Calculated properties

When FeHgMg₁₄Si₈O₃₂ [P-1, No. 2] (carriers: electrons) is calculated with HSE06 with spin-orbit coupling where it matters, at 300 K (remark: without spin-orbit coupling), the m*_DOS,e (HSE06) is 0.59 mₑ.
When Y₂Ba₃O₆ [I4/mmm, No. 139] is calculated with HSE06 with spin-orbit coupling where it matters, at 300 K, the m*_DOS,e (HSE06) is 2.26 mₑ.
When Ag2BeSiTe4 [I-4] (carriers: electrons) is calculated with HSE06 with spin-orbit coupling where it matters, at 300 K, the m*_DOS,e (HSE06) is 0.58 mₑ.
We ran HSE06 with spin-orbit coupling where it matters, at 300 K on BaTi2O5 [Pnma] and found that its m*_DOS,e (HSE06) is 2.39 mₑ.
When CdSr₃O₄ [Pm-3m, No. 221] is calculated with HSE06 with spin-orbit coupling where it matters, at 300 K, the m*_DOS,e (HSE06) is 0.24 mₑ.
We ran HSE06 with spin-orbit coupling where it matters, at 300 K on WNb₂Ba₄O₁₂ [R3m, No. 160] and found that its m*_DOS,e (HSE06) is 1.42 mₑ.
When zircon-type ScAsO₄ is calculated with HSE06 with spin-orbit coupling where it matters, at 300 K, the m*_DOS,e (HSE06) is 0.55 mₑ.
When SnTi₃O₈ [Immm, No. 71] is calculated with HSE06 with spin-orbit coupling where it matters, at 300 K, the m*_DOS,e (HSE06) is 1.28 mₑ.
When Mg₂GeSiN₄ [Pmn2₁, No. 31] is calculated with HSE06 with spin-orbit coupling where it matters, at 300 K, the m*_DOS,e (HSE06) is 0.32 mₑ.
When GaCd₂PN₄ [I-4, No. 82] is calculated with HSE06 with spin-orbit coupling where it matters, at 300 K, the m*_DOS,e (HSE06) is 0.28 mₑ.
We ran HSE06 with spin-orbit coupling where it matters, at 300 K on cubic perovskite SrSiO₃ and found that its m*_DOS,e (HSE06) is 0.34 mₑ.
We ran HSE06 with spin-orbit coupling where it matters, at 300 K on zircon-type VYO₄ and found that its m*_DOS,e (HSE06) is 1.14 mₑ.
We ran HSE06 with spin-orbit coupling where it matters, at 300 K on Ga₃O₇P [R3m, No. 160] and found that its m*_DOS,e (HSE06) is 0.36 mₑ.
We ran HSE06 with spin-orbit coupling where it matters, at 300 K on BaMg3GeN4 [Cm] and found that its m*_DOS,e (HSE06) is 0.52 mₑ.
When AgNO3 [R3m] is calculated with HSE06 with spin-orbit coupling where it matters, at 300 K, the m*_DOS,e (HSE06) is 1.27 mₑ.
We ran HSE06 with spin-orbit coupling where it matters, at 300 K on Pb2ZrTiO6 [I4mm] and found that its m*_DOS,e (HSE06) is 0.38 mₑ.
When ordered In₀.₂₅Ga₀.₇₅N [Cm, No. 8] is calculated with HSE06 with spin-orbit coupling where it matters, at 300 K, the m*_DOS,e (HSE06) is 0.17 mₑ.
When Ruddlesden–Popper Sr3Ti2O7 [I4/mmm] (carriers: electrons) is calculated with HSE06 with spin-orbit coupling where it matters, at 300 K, the m*_DOS,e (HSE06) is 1.41 mₑ.
We ran HSE06 with spin-orbit coupling where it matters, at 300 K on ordered Sn₀.₅Ge₀.₅O₂ [Cmmm, No. 65] and found that its m*_DOS,e (HSE06) is 0.24 mₑ.
When SnHf₃O₈ [P2, No. 3] is calculated with HSE06 with spin-orbit coupling where it matters, at 300 K, the m*_DOS,e (HSE06) is 1.08 mₑ.
When Er₂Ge₂O₇ [Fd-3m, No. 227] is calculated with HSE06 with spin-orbit coupling where it matters, at 300 K (remark: without spin-orbit coupling), the m*_DOS,e (HSE06) is 0.34 mₑ.
When monoclinic NbAlO₄ is calculated with HSE06 with spin-orbit coupling where it matters, at 300 K, the m*_DOS,e (HSE06) is 3.29 mₑ.
When MgAl2O4 spinel [Fd-3m] is calculated with HSE06 with spin-orbit coupling where it matters, at 300 K, the m*_DOS,e (HSE06) is 0.39 mₑ.
When SrHfO3 [Pnma] is calculated with HSE06 with spin-orbit coupling where it matters, at 300 K, the m*_DOS,e (HSE06) is 0.77 mₑ.